First-principles data

Compound	Symmetry	System	Theory	Remark	Result
PdHfGe	P63mc	-	rev-vdW-DF2	-	near-Fermi-level density of states (DOS, window half-width ≈ 0.4 eV) 0.258 states/eV per atom
Rb2NaHgF6	Fm-3m	In substituting for Hg, 1 in 4	HSE06 hybrid DFT	doubtful: the average over energy may be far from the value at the Fermi level itself, and can even change the other way	near-Fermi-level density of states (DOS, window half-width ≈ 0.4 eV) 0.376 states/eV per atom
AuAs2F12	P-1	Se on the F site (SeF) (site 5 of 6), 1 in 24	DFT (PBEsol)	-	near-Fermi-level density of states (DOS, window half-width ≈ 0.4 eV) 0.152 states/eV per atom
rhombohedral CoLaO3	-	neutral O vacancy (VO), 40-atom cell	DFT (PBEsol)	doubtful: the moment doesn't fit the electron count, so bands are partly filled on this k-mesh	near-Fermi-level density of states (DOS, window half-width ≈ 0.4 eV) 0.679 states/eV per atom; spin polarization near the Fermi level -43.75 %; total magnetization of the cell 7.877 Bohr magnetons; maximum site-projected spin moment 1.042 Bohr magnetons
Ga4CuRh3Sr2	P-4m2	neutral H at an interstitial site (H_i), 30-atom cell	DFT (PBEsol)	-	near-Fermi-level density of states (DOS, window half-width ≈ 0.4 eV) 0.504 states/eV per atom
Ga3Ca5	Fmmm	-	r2SCAN meta-GGA	doubtful: the average over energy may be far from the value at the Fermi level itself, and can even change the other way	near-Fermi-level density of states (DOS, window half-width ≈ 0.4 eV) 0.739 states/eV per atom
In2Cu3PdZr2	P-4m2	Ag on the In site (AgIn), 1 in 8	DFT (PBEsol)	-	near-Fermi-level density of states (DOS, window half-width ≈ 0.4 eV) 0.343 states/eV per atom
Sn6CuAu7Pd2	Pm	-	DFT (PBEsol)	-	near-Fermi-level density of states (DOS, window half-width ≈ 0.4 eV) 0.356 states/eV per atom; arithmetic mean of the Voigt and Reuss shear moduli 17.11 GPa; modulus of elasticity (Hill average) 48.45 GPa; ν (Hill average) 0.416
Nb3B4	C2/m	-	DFT (PBEsol)	-	near-Fermi-level density of states (DOS, window half-width ≈ 0.4 eV) 0.297 states/eV per atom
Ta2PdTe6	C2/m	-	r²SCAN+SOC	-	near-Fermi-level density of states (DOS, window half-width ≈ 0.4 eV) 0.275 states/eV per atom
PdPtFe4	F-43m	Au on the Fe site (AuFe), 25% Au	DFT (PBEsol)	-	near-Fermi-level density of states (DOS, window half-width ≈ 0.4 eV) 0.708 states/eV per atom; spin polarization near the Fermi level -36.11 %; total magnetization of the cell 8.803 Bohr magnetons; maximum site-projected spin moment 2.719 Bohr magnetons
Ge3Si6C	Imm2	neutral Ge vacancy (VGe) (site 3 of 3), 50-atom cell	HSE06 hybrid DFT	doubtful: the average over energy may be far from the value at the Fermi level itself, and can even change the other way	near-Fermi-level density of states (DOS, window half-width ≈ 0.4 eV) 0.018 states/eV per atom
GaPd6Zr	P4/mmm	-	HSE06 hybrid DFT	-	near-Fermi-level density of states (DOS, window half-width ≈ 0.4 eV) 0.223 states/eV per atom
SnTiZr	P4/nmm	Ta on the Zr site (TaZr), 1 in 8	OFR2	-	near-Fermi-level density of states (DOS, window half-width ≈ 0.4 eV) 0.910 states/eV per atom
Pd7SnSb2	Fmmm	Ge substituting for Sb, 1 in 6	SOGGA	-	near-Fermi-level density of states (DOS, window half-width ≈ 0.4 eV) 0.345 states/eV per atom
ZnFe2MnN	P4/mmm	-	r2SCAN meta-GGA	-	near-Fermi-level density of states (DOS, window half-width ≈ 0.4 eV) 0.506 states/eV per atom; spin polarization near the Fermi level -64.81 %; arithmetic mean of the Voigt and Reuss shear moduli 61.53 GPa; modulus of elasticity (Hill average) 165.1 GPa; C11 327.1 GPa; C12 151.4 GPa
In5N2PAs2	Imm2	neutral N vacancy, 30-atom cell	r²SCAN+D3(BJ)	-	near-Fermi-level density of states (DOS, window half-width ≈ 0.4 eV) 0.137 states/eV per atom
BiY2O2	I4/mmm	Cl on the O site (ClO), 1 in 10	DFT-LDA	-	near-Fermi-level density of states (DOS, window half-width ≈ 0.4 eV) 0.120 states/eV per atom
AuRhFe2	P4/mmm	-	DFT (PBEsol)	-	near-Fermi-level density of states (DOS, window half-width ≈ 0.4 eV) 0.830 states/eV per atom; spin polarization near the Fermi level -31.06 %; maximum site-projected spin moment 2.921 Bohr magnetons
Ga3NAsSb	Cm	neutral N self-interstitial (N_i), 36-atom cell	r2SCAN meta-GGA	-	near-Fermi-level density of states (DOS, window half-width ≈ 0.4 eV) 0.118 states/eV per atom
Cu9Ca2Sr	C2/m	-	optB88-vdW	-	near-Fermi-level density of states (DOS, window half-width ≈ 0.4 eV) 0.437 states/eV per atom
PdSe2	Pa-3	-	DFT-LDA	-	near-Fermi-level density of states (DOS, window half-width ≈ 0.4 eV) 0.552 states/eV per atom
Pd3Ba4	I-43d	neutral Pd vacancy (VPd), 28-atom cell	r2SCAN meta-GGA	-	near-Fermi-level density of states (DOS, window half-width ≈ 0.4 eV) 0.591 states/eV per atom
SrRhAs	P213	-	HISS	-	near-Fermi-level density of states (DOS, window half-width ≈ 0.4 eV) 0.220 states/eV per atom
Pd2CsF5	C2/m	neutral F self-interstitial (F_i), 32-atom cell	DFT (PBEsol)	doubtful: it relaxed to a cell whose proportions differ from the given one's by over 8%	near-Fermi-level density of states (DOS, window half-width ≈ 0.4 eV) 0.494 states/eV per atom
rock-salt TaC	Fm-3m	neutral C vacancy, 32-atom cell	r2SCAN meta-GGA	-	near-Fermi-level density of states (DOS, window half-width ≈ 0.4 eV) 0.306 states/eV per atom
epsilon-Al8Fe5	-	Be on the Fe site (BeFe) (12-fold site), 1 in 10	DFT (PBEsol)	-	near-Fermi-level density of states (DOS, window half-width ≈ 0.4 eV) 0.591 states/eV per atom; spin polarization near the Fermi level -54.09 %; total magnetization of the cell 11.87 Bohr magnetons; maximum site-projected spin moment 1.696 Bohr magnetons
AgTi3	P4/nmm	Au on the Ag site (AuAg), 1 in 8	DFT (PBEsol)	-	near-Fermi-level density of states (DOS, window half-width ≈ 0.4 eV) 1.149 states/eV per atom
Cr2Ti	Fd-3m	Ca on the Cr site (CaCr), 1 in 16	BEEF-vdW	-	near-Fermi-level density of states (DOS, window half-width ≈ 0.4 eV) 1.017 states/eV per atom
Y6P3TeSe2	P-1	-	SCAN+rVV10	-	near-Fermi-level density of states (DOS, window half-width ≈ 0.4 eV) 0.318 states/eV per atom
AgTi2	I4/mmm	Ca on the Ti site (CaTi), 1 in 18	HSE06 hybrid DFT	-	near-Fermi-level density of states (DOS, window half-width ≈ 0.4 eV) 0.412 states/eV per atom
AlAg5	Cm	Si on the Al site (SiAl), 1 in 6	HSE06 hybrid DFT	-	near-Fermi-level density of states (DOS, window half-width ≈ 0.4 eV) 0.225 states/eV per atom